Calculated properties

Mg$_{3}$Cu$_{7}$Zn$_{2}$ (R$\bar{3}$m, No. 166) by r²SCAN -> PDOS(E$_{F}$) of copper 3d orbitals per eV per atom of Cu 0.10, PDOS(E$_{F}$) of zinc 3d orbitals per eV per atom of Zn 0.008
Ba$_{2}$Sn$_{4}$Bi$_{5}$ (C2/m, No. 12) by r²SCAN+rVV10 -> PDOS(E$_{F}$) of barium 5d orbitals per eV per atom of Ba 0.32, PDOS(E$_{F}$) of tin 5s orbitals per eV per atom of Sn 0.053, PDOS(E$_{F}$) of tin 5p orbitals per eV per atom of Sn 0.46, PDOS(E$_{F}$) of bismuth 6s orbitals per eV per atom of Bi 0.045, PDOS(E$_{F}$) of bismuth 6p orbitals per eV per atom of Bi 0.44
Sc3IrAg2 (Cmmm) by r²SCAN -> PDOS(E$_{F}$) of scandium 3d orbitals per eV per atom of Sc 0.66, PDOS(E$_{F}$) of iridium 5d orbitals per eV per atom of Ir 0.27, PDOS(E$_{F}$) of silver 4d orbitals per eV per atom of Ag 0.071
Y$_{2}$Ni$_{3}$PdP$_{4}$ (P$\bar{4}$m2, No. 115) by r²SCAN -> PDOS(E$_{F}$) of yttrium 4d orbitals per eV per atom of Y 0.27, PDOS(E$_{F}$) of nickel 3d orbitals per eV per atom of Ni 0.40, PDOS(E$_{F}$) of palladium 4d orbitals per eV per atom of Pd 0.28, PDOS(E$_{F}$) of phosphorus 3p orbitals per eV per atom of P 0.23